Calculated properties

Formula, Space group, Method, Result
Ni2Rh, Immm, DFT (r2SCAN), mean Bader basin volume (Ni) 10.6 Å³; mean Bader basin volume (Rh) 14.4 Å³
orthorhombic CoPd3As2, Ibam, DFT (r2SCAN), mean Bader basin volume (Co) 10.4 Å³; mean Bader basin volume (Pd) 16.4 Å³; mean Bader basin volume (As) 15.3 Å³
rhombohedral Pb6AmF15, R3m, DFT (r2SCAN), mean Bader basin volume (Pb) 20.7 Å³; mean Bader basin volume (Am) 16.6 Å³; mean Bader basin volume (F) 14.2 Å³
NH4I, P4/nmm, r2SCAN+rVV10, mean Bader basin volume (N) 16.1 Å³; mean Bader basin volume (H) 3.3 Å³; mean Bader basin volume (I) 50.2 Å³
orthorhombic Au2Zn2Ga, Pmmn, DFT (r2SCAN), mean Bader basin volume (Au) 22.6 Å³; mean Bader basin volume (Zn) 13.9 Å³; mean Bader basin volume (Ga) 14.6 Å³
triclinic FeTeBr7, P1, r2SCAN+U+rVV10, mean Bader basin volume (Fe) 12.6 Å³; mean Bader basin volume (Te) 21.2 Å³; mean Bader basin volume (Br) 37.5 Å³
tetragonal Nb5GaAs2, I4/mcm, DFT (r2SCAN), mean Bader basin volume (Nb) 15.4 Å³; mean Bader basin volume (Ga) 16.1 Å³; mean Bader basin volume (As) 19.6 Å³
monoclinic La7Y5Nb4O28, Pm, DFT (r2SCAN), mean Bader basin volume (La) 18.2 Å³; mean Bader basin volume (Y) 12.5 Å³; mean Bader basin volume (Nb) 9.0 Å³; mean Bader basin volume (O) 14.4 Å³
monoclinic Ca2GaGeAs, P21/m, r2SCAN+rVV10, mean Bader basin volume (Ca) 15.2 Å³; mean Bader basin volume (Ga) 23.2 Å³; mean Bader basin volume (Ge) 38.6 Å³; mean Bader basin volume (As) 35.3 Å³
orthorhombic Fr2NaAlSb2, Ibam, r2SCAN+rVV10, mean Bader basin volume (Fr) 46.6 Å³; mean Bader basin volume (Na) 10.6 Å³; mean Bader basin volume (Al) 11.6 Å³; mean Bader basin volume (Sb) 54.7 Å³
K4Cr3Cl10, I4/mmm, r2SCAN+U+rVV10, mean Bader basin volume (K) 21.8 Å³; mean Bader basin volume (Cr) 10.7 Å³; mean Bader basin volume (Cl) 30.0 Å³
cubic YScInAl, F-43m, DFT (r2SCAN), mean Bader basin volume (Y) 17.4 Å³; mean Bader basin volume (Sc) 13.8 Å³; mean Bader basin volume (In) 31.5 Å³; mean Bader basin volume (Al) 28.9 Å³
rhombohedral Y2CuZn16, R3m, DFT (r2SCAN), mean Bader basin volume (Y) 16.3 Å³; mean Bader basin volume (Cu) 14.7 Å³; mean Bader basin volume (Zn) 15.2 Å³
Ba2LuO3Br, P4/nmm, DFT (r2SCAN), mean Bader basin volume (Ba) 24.8 Å³; mean Bader basin volume (Lu) 12.2 Å³; mean Bader basin volume (O) 16.0 Å³; mean Bader basin volume (Br) 35.4 Å³
orthorhombic Ca3Ni2Ga2, Pbcm, DFT (r2SCAN), mean Bader basin volume (Ca) 15.1 Å³; mean Bader basin volume (Ni) 22.2 Å³; mean Bader basin volume (Ga) 28.5 Å³
hexagonal CaCuP, P-6m2, DFT (r2SCAN), mean Bader basin volume (Ca) 13.4 Å³; mean Bader basin volume (Cu) 16.9 Å³; mean Bader basin volume (P) 25.2 Å³